DFT results

We ran PBE0-D3(BJ)//ωB97X-D3(BJ) on the gas-phase ion-pair formation e⁻ + TaCl2(OH) → TaCl(OH)⁺ + Cl⁻ + e⁻ (remark: not checked against measurements; a ground state's spin is unsure) and found that its 0 K thermochemical threshold energy is 8.57 eV.
When the reaction GeH4(g) + H* → GeH3* + H2(g) (exchange with a surface group; the molecule's Ge atom gives one of its own H atoms to the leaving group, and takes the surface's) at a surface Si atom at a step's edge on H-covered Si(001)-2×1 with unrebonded SB steps (4.73 nm² cell) is calculated with r2SCAN+rVV10 (remark: not checked against measurements), the precursor-state adsorption energy before reaction (negative = bound) is -0.20 eV, the reaction energy ΔE, separated reactants → separated products is -0.14 eV, the ΔE_rxn from the separated reactants to the adsorbed products, prior to desorption is -0.17 eV and the E_des (product) is 0.02 eV.